Fr₂ScTlBr₆ (space group Fm3̄m), neutral Tl interstitial (Tlᵢ), 30-atom host supercell, chemical potentials taken from the elemental phases by r²SCAN+D3(BJ)-ATM -> E_form 2.13 eV